Q: What does PBEsol ΔSCF on r2SCAN+rVV10 geometries give for a C atom (in C12H30N3Ti; bonded to 2 H, N and C; one of 6 alike) of the adsorbed product of the step O-H* + Ti(NEt2)4 → O-Ti(NEt2)3* + HNEt2 on hydroxylated anatase TiO2(001), with 4.7 terminal OH per nm² (coverage 0.78 per nm²) (remark: its lab check passed, but had no case like this; the real surface's full reconstruction is left out; the product may have lower forms)?
A: The C 1s binding energy (referenced to the vacuum level of the adsorbate-free surface, calibrated to one measured line) is 290.65 eV.

Q: What does r2SCAN ΔSCF on r2SCAN+rVV10 geometries give for a C atom (in a molecule with no bond to the surface; bonded to 3 H and N; one of 4 alike) of intact adsorbed tetramethylethylenediamine on α-cristobalite SiO2(101) surface with 4.9 single silanol groups per nm² (adsorbed at an areal density of 0.61/nm²) (remark: its lab check passed, but had no case like this)?
A: The C 1s binding energy (referenced to the vacuum level of the adsorbate-free surface, calibrated to one measured line) is 291.79 eV.

Q: What does r2SCAN ΔSCF on r2SCAN+rVV10 geometries give for a C atom (bonded to 3 H and N; one of 2 alike) of intact adsorbed SiMe3(NMe2) on hydroxylated wurtzite ZnO(0001), with 5.6 bridging OH per nm² (coverage 0.92 per nm²) (remark: its lab check passed, but had no case like this; the slab has an unscreened polarization field; the slab's own field lowers the top's lines by roughly 0.2 eV against the substrate's; a bond of the surface opens)?
A: The C 1s binding energy (referenced to the vacuum level of the adsorbate-free surface, calibrated to one measured line) is 289.32 eV.

Task: estimate the PBEsol ΔSCF on r2SCAN+rVV10 geometries result for a C atom (bonded to 3 H and In, and to Zr of the surface) of intact adsorbed InMe3 on clean monoclinic ZrO2(-111) slab (adsorbed at an areal density of 0.75/nm²) (remark: its lab check passed, but had no case like this).
Answer: C 1s binding energy (referenced to the vacuum level of the adsorbate-free surface, calibrated to one measured line) 288.49 eV

Task: estimate the PBEsol ΔSCF on r2SCAN+rVV10 geometries result for a C atom (in C11H10Co2O5; bonded to 3 H and C; one of 3 alike) of the adsorbed product of the step CCTBA → CO* + C11H10Co2O5* (CCTBA dissociates at its Co-C bond) on bare alpha-Al2O3 (0001) (adsorbed at an areal density of 0.73/nm²) (remark: its lab check passed, but had no case like this; the product may have lower forms).
Answer: C 1s binding energy (referenced to the vacuum level of the adsorbate-free surface, calibrated to one measured line) 289.78 eV

Task: estimate the r2SCAN ΔSCF on r2SCAN+rVV10 geometries result for a C atom (in C2H6Al; bonded to 3 H and Al) of the adsorbed product of the step AlHMe2 → AlMe2* + H* on bare W(110) (coverage 0.88 per nm²) (remark: its lab check passed, but had no case like this; the product may have lower forms).
Answer: BE(C 1s) relative to the Fermi edge with single-line experimental calibration 283.14 eV

Q: What does PBEsol ΔSCF on r2SCAN+rVV10 geometries give for a C atom (in C2H6N; bonded to 3 H and N; one of 2 alike) of the adsorbed product of the step Sn(NMe2)4 → Sn(NMe2)3* + NMe2* on clean monoclinic HfO2(-111) slab (adsorbed at an areal density of 0.76/nm²) (remark: its lab check passed, but had no case like this; the product may have lower forms)?
A: The C 1s binding energy (referenced to the vacuum level of the adsorbate-free surface, calibrated to one measured line) is 289.99 eV.

Task: estimate the PBEsol ΔSCF on r2SCAN+rVV10 geometries result for a C atom (bonded to O and Co; one of 2 alike) of intact adsorbed dicobalt hexacarbonyl tert-butylacetylene on bare C54-TiSi2(001) (coverage 0.64 per nm²) (remark: its lab check passed, but had no case like this; the thin slab distorts; the surface is metastable, as it has a lower form; partly dissociated, with a bond stretched by over 18%).
Answer: BE(C 1s) relative to the Fermi edge with single-line experimental calibration 286.16 eV

Task: estimate the RPBE ΔSCF on r2SCAN+rVV10 geometries result for a C atom (bonded to 3 H and Al; one of 2 alike) of intact adsorbed AlMe2Cl on TiN(111), with a full layer of NH in the places of the next N (coverage 1.08 per nm²) (remark: its lab check passed, but had no case like this; an idealized termination; a bond of the surface opens; the hole is probably overscreened in this small cell).
Answer: BE(C 1s) relative to the Fermi edge with single-line experimental calibration 283.58 eV

Q: What does PBEsol ΔSCF on r2SCAN+rVV10 geometries give for a C atom (in C2F3O2; bonded to 3 F and C) of reacted CF3COOH (split into C2F3O2 (on Cu) and H (on O)) on bare Cu2O (111) substrate (adsorbed at an areal density of 0.81/nm²) (remark: its lab check passed, but had no case like this; another termination may be more stable; the surface is metastable, as it has a lower form; includes a rearrangement of the slab; other products may be lower; less sure, as electrons probably drifted into a level that the hole pulls down)?
A: The C 1s binding energy (referenced to the vacuum level of the adsorbate-free surface, calibrated to one measured line) is 296.84 eV.

Task: estimate the r2SCAN ΔSCF on r2SCAN+rVV10 geometries result for a C atom (in C2H6N; bonded to 3 H and N; one of 2 alike) of the adsorbed product of the step SiMe3* → SiMe2* + Me* (earlier: SiMe3(NMe2) dissociates at its bond to NMe2) on bare Rh(111) (coverage 1.01 per nm²) (remark: its lab check passed, but had no case like this; the product may have lower forms).
Answer: BE(C 1s) relative to the Fermi edge with single-line experimental calibration 285.05 eV

Task: estimate the PBEsol ΔSCF on r2SCAN+rVV10 geometries result for a C atom (in C11H24N3Zr; bonded to H, 2 C and Zr; one of 5 alike) of reacted ZrCp(NMe2)3 (turned into C11H24N3Zr (with H from the slab, on O)) on Si3N4(0001) (β phase, OH: 6.0 nm⁻², NH: 6.0 nm⁻²) (adsorbed at an areal density of 0.67/nm²) (remark: its lab check passed, but had no case like this; the surface is metastable, as it has a lower form; other products may be lower).
Answer: C 1s binding energy (referenced to the vacuum level of the adsorbate-free surface, calibrated to one measured line) 289.85 eV

Q: What does PBEsol ΔSCF on r2SCAN+rVV10 geometries give for a C atom (bonded to 3 H and N; one of 6 alike) of intact adsorbed As(NMe2)3 on bare Cu(111) (coverage 1.14 per nm²) (remark: its lab check passed, but had no case like this; the hole is probably overscreened in this small cell)?
A: The BE(C 1s) relative to the Fermi edge with single-line experimental calibration is 285.65 eV.

Task: estimate the PBEsol ΔSCF on r2SCAN+rVV10 geometries result for a C atom (in C2H5S; bonded to 2 H, C and S) of reacted EtSH (split into C2H5S (on Ti) and H (on Ti)) on bare Ti(0001) slab (adsorbed at an areal density of 0.84/nm²) (remark: its lab check passed, but had no case like this; other products may be lower).
Answer: BE(C 1s) relative to the Fermi edge with single-line experimental calibration 285.09 eV

Task: estimate the r2SCAN ΔSCF on r2SCAN+rVV10 geometries result for a C atom (in C11H10Co2O5; bonded to H, C and 2 Co) of the adsorbed product of the step CCTBA → CO* + C11H10Co2O5* (CCTBA dissociates at its Co-C bond) on bare Ir(111) slab (adsorbed at an areal density of 0.98/nm²) (remark: its lab check passed, but had no case like this; the product may have lower forms; a charge-transfer final state, so the main line may lie higher).
Answer: BE(C 1s) relative to the Fermi edge with single-line experimental calibration 283.35 eV

Q: What does HSE06 ΔSCF on r2SCAN+rVV10 geometries give for a C atom (in C8H20N2OTa; bonded to 2 H, N and C; one of 2 alike) of the adsorbed product of the step O-Ta(NtBu)(NEt2)2* + H2O → O-Ta(NtBu)(NEt2)(OH)* + HNEt2 (earlier: Ta(NtBu)(NEt2)3 binds at O-H and loses NEt2 as HNEt2) on non-crystalline InGaZnO4 carrying 6.9 OH per nm² of surface (adsorbed at an areal density of 0.86/nm²) (remark: its lab check passed, but had no case like this; one small patch, and a learned potential made the glass; the surface is metastable, as it has a lower form; the product may have lower forms)?
A: The C 1s binding energy (referenced to the vacuum level of the adsorbate-free surface, calibrated to one measured line) is 289.74 eV.

Q: What does r2SCAN ΔSCF on r2SCAN+rVV10 geometries give for a C atom (bonded to H, O and 2 C) of intact adsorbed AlMe2(OiPr) on bare MgO (100) substrate (adsorbed at an areal density of 0.71/nm²) (remark: its lab check passed, but had no case like this)?
A: The C 1s binding energy (referenced to the vacuum level of the adsorbate-free surface, calibrated to one measured line) is 290.98 eV.

Q: What does PBEsol ΔSCF on r2SCAN+rVV10 geometries give for a C atom (in C2H6N; bonded to 3 H and N; one of 2 alike) of reacted Sn(NMe2)4 (split into C6H18N3Sn (on In) and C2H6N (on P)) on bare InP (110) substrate (adsorbed at an areal density of 0.68/nm²) (remark: its lab check passed, but had no case like this; other products may be lower)?
A: The C 1s binding energy (referenced to the vacuum level of the adsorbate-free surface, calibrated to one measured line) is 290.37 eV.

Q: What does PBEsol ΔSCF on r2SCAN+rVV10 geometries give for a C atom (in C2H6N; bonded to 3 H and N; C-N 1.40 Å) of reacted SiH(NMe2)3 (split into C4H12N2Si (on Ga and O), H (on Ga) and C2H6N (on Ga)) on adsorbate-free β-Ga2O3(010) (adsorbed at an areal density of 0.73/nm²) (remark: its lab check passed, but had no case like this; the surface is metastable, as it has a lower form; other products may be lower)?
A: The C 1s binding energy (referenced to the vacuum level of the adsorbate-free surface, calibrated to one measured line) is 291.21 eV.

Q: What does HSE06 ΔSCF on r2SCAN+rVV10 geometries give for a C atom (in C6H17HfN2O; bonded to 3 H and N; one of 2 alike) of the adsorbed product of the step O-Hf(NEtMe)3* + H2O → O-Hf(NEtMe)2(OH)* + HNEtMe (earlier: Hf(NEtMe)4 binds at O-H and loses NEtMe as HNEtMe) on non-crystalline Ta2O5 carrying 4.7 OH per nm² of surface (adsorbed at an areal density of 0.79/nm²) (remark: its lab check passed, but had no case like this; one small patch, and a learned potential made the glass; the surface is metastable, as it has a lower form; the product may have lower forms)?
A: The C 1s binding energy (referenced to the vacuum level of the adsorbate-free surface, calibrated to one measured line) is 290.08 eV.

Q: What does PBEsol ΔSCF on r2SCAN+rVV10 geometries give for a C atom (in C2H8N, which has no bond to the surface; bonded to 3 H and N; one of 2 alike) of reacted HNMe2 (turned into C2H8N (with H from the slab, with no bond to the surface)) on (3OH + H2O)/AlN(0001) with one adsorbate on each top-layer Al (adsorbed at an areal density of 1.00/nm²) (remark: its lab check passed, but had no case like this; the slab has an unscreened polarization field; the surface is metastable, as it has a lower form; the slab's own field lowers the top's lines by roughly 0.55 eV against the substrate's; other products may be lower)?
A: The C 1s binding energy (referenced to the vacuum level of the adsorbate-free surface, calibrated to one measured line) is 291.60 eV.

Task: estimate the PBEsol ΔSCF on r2SCAN+rVV10 geometries result for a C atom (in C4H13N2OZr; bonded to 3 H and N; one of 4 alike) of the adsorbed product of the step O-Zr(NMe2)3* + H2O → O-Zr(NMe2)2(OH)* + HNMe2 (earlier: Zr(NMe2)4 binds at O-H and loses NMe2 as HNMe2) on (0001)-oriented hexagonal La2O3 with a hydroxylated surface carrying 10.0 OH sites per nm² (adsorbed at an areal density of 0.83/nm²) (remark: its lab check passed, but had no case like this; one of several forms of this termination; the surface is metastable, as it has a lower form; the product may have lower forms; a little less sure, as it converged slowly).
Answer: C 1s binding energy (referenced to the vacuum level of the adsorbate-free surface, calibrated to one measured line) 289.13 eV

Q: What does PBEsol ΔSCF on r2SCAN+rVV10 geometries give for a surface C atom (bonded to 3 Si, and to O of the adsorbate; level with the adsorbate-free surface's top heavy atom) beside reacted O2 (turned into HO2 (with H from the slab, on C)) on C-face 4H-SiC(000-1) with 1 ML of H in on-top sites (adsorbed at an areal density of 1.02/nm²) (remark: other products may be lower)?
A: The C 1s binding energy (referenced to the vacuum level of the adsorbate-free surface, calibrated to one measured line) is 287.93 eV and the carbon 1s core-electron binding energy shift (ΔCEBE) from the same level in the substrate is 1.79 eV.

Q: What does r2SCAN ΔSCF on r2SCAN+rVV10 geometries give for a C atom (in C2H3O2, which has no bond to the surface; bonded to 3 H and C) of reacted acetic acid (split into C2H3O2 (with no bond to the surface) and H (on N)) on GaN(10-10), with one NH2 on each top Ga and one H on each top N (coverage 1.01 per nm²) (remark: its lab check passed, but had no case like this; other products may be lower)?
A: The C 1s binding energy (referenced to the vacuum level of the adsorbate-free surface, calibrated to one measured line) is 289.16 eV.

Task: estimate the PBEsol ΔSCF on r2SCAN+rVV10 geometries result for a C atom (in C3H9Si; bonded to 3 H and Si, and to Ta of the surface; one of 2 alike) of reacted SiMe3Cl (split into C3H9Si (on Ta) and Cl (on Ta)) on bare Ta(110) slab (adsorbed at an areal density of 0.81/nm²) (remark: its lab check passed, but had no case like this; other products may be lower).
Answer: BE(C 1s) relative to the Fermi edge with single-line experimental calibration 283.98 eV

Task: estimate the PBEsol ΔSCF on r2SCAN+rVV10 geometries result for a C atom (in C5H2F6O2; bonded to H and 2 C) of reacted hexafluoroacetylacetone (enol) (inserted into a surface Si-Si bond) on NH2/H-terminated Si(100)-(2×1) (one of each per dimer, all NH2 on the same side of the dimer row) (adsorbed at an areal density of 0.85/nm²) (remark: its lab check passed, but had no case like this; other products may be lower).
Answer: C 1s binding energy (referenced to the vacuum level of the adsorbate-free surface, calibrated to one measured line) 289.13 eV

Q: What does HSE06 ΔSCF on r2SCAN+rVV10 geometries give for a C atom (bonded to 3 C and Ru) of intact adsorbed Ru(EtCp)2 on pristine p(2×2)-reconstructed Ge(100) with buckled dimers (adsorbed at an areal density of 0.78/nm²) (remark: its lab check passed, but had no case like this; partly dissociated, with a bond stretched by over 18%; less sure, as electrons probably drifted into a level that the hole pulls down)?
A: The C 1s binding energy (referenced to the vacuum level of the adsorbate-free surface, calibrated to one measured line) is 290.11 eV.